DFT results

formula & symmetry & case & functional & nearest N–Ti separation [Å] & shortest distance from N to the ideal lattice position of a remaining Ti atom [Å] & distance from N to the nearest Ti vacancy [Å] \\
\hline
Ti & P6$_3$/mmc & N at a vacancy trap site, N at a site neighboring 6 Ti & r²SCAN & 2.05 & 2.03 & 3.8 \\